Calculated properties

formula & space group & system & theory & calculated band gap [eV] \\
\hline
AuLa(001) slab & No. 62 & film thickness 11.8 Å & HSE06 & 0.00 \\